DFT results

| Crystal | System | Theory | Upward displacement of the SiHO₂ after 7.74 fs [angstrom] | Upward displacement of the SiHO₂ after 16.42 fs [angstrom] | Upward displacement of the SiHO₂ after 26.92 fs [angstrom] | Upward displacement of the SiHO₂ after 38.92 fs [angstrom] | Upward displacement of the SiHO₂ after 52.79 fs [angstrom] | Upward displacement of the SiHO₂ after 68.34 fs [angstrom] |
|---|---|---|---|---|---|---|---|---|
| Si₀.₅Ge₀.₅(100) (2×1), H-capped on every dimer atom, with 6.5 nm⁻² of extra O added | recoil ejection of SiHO2 from the surface, kick along the outward normal to the group SiHO2 as a whole with ligands that it shared with its neighbours, which has 1 Si-O, 1 O-Ge and 1 O-Si bonds to the surface and whose Si lies 1.21 Å below the highest atom, 1.22 nm² cell at 0 K, one trajectory after a recoil of 16.16 eV | r2SCAN molecular dynamics | 0.530 | 1.03 | 1.53 | 2.02 | 2.52 | 3.02 |